Simulation summary

| Compound | System | Method | Remark | Result |
|---|---|---|---|---|
| SiF3-NHSiH3 + H3PO4 reaction in water (Si–N bond breaking, silicon nitride cluster model) | extra explicit waters: 2, etchant: 1 M, mechanism: associative | ωB97M-V/C-PCM//B3LYP-D4 | this method missed its lab check | Gibbs energy of the reactant complex relative to the separated reactants (25 °C) 30.5 kJ/mol; Gibbs energy of the first intermediate relative to the separated reactants (adduct, 25 °C) 8.1 kJ/mol; Gibbs energy of the second transition state relative to the separated reactants (H transfer, 25 °C) 27.3 kJ/mol; Gibbs energy of the second intermediate relative to the separated reactants (adduct, 25 °C) -6.0 kJ/mol; Gibbs energy of the product complex relative to the separated reactants (25 °C) -48.8 kJ/mol |
| non-crystalline In–Ga–Zn oxide with [In]:[Ga]:[Zn] = 1:1:2 | O atom (neighbours Zn at 1.98 Å (which has 4 O), Zn at 2.01 Å (2 O), In at 2.19 Å (6 O), In at 2.26 Å (5 O); 2.77 Å from the defect) at an O vacancy with one H 2.1 Å away (charge 0; as H on metal; the missing O was bonded to 1 In, 1 Ga and 2 Zn; the metals nearest to the vacant site are Zn at 1.6 Å, Zn at 1.9 Å, In at 2.2 Å, Ga at 3.0 Å and Ga at 3.5 Å) | r2SCAN | not checked against measurements; a learned potential made the glass; it may ionize in a larger cell; this form is never the stable one in HSE06 | isotropic ¹⁷O hyperfine coupling -26.9 MHz; principal ¹⁷O hyperfine value (smallest in size) -19.8 MHz; principal ¹⁷O hyperfine value (middle in size) -20.0 MHz; principal ¹⁷O hyperfine value (largest in size) -40.9 MHz |